Ca4Ta6O19(1 0 0) (I23); r2SCAN meta-GGA; ionization potential 7.08 eV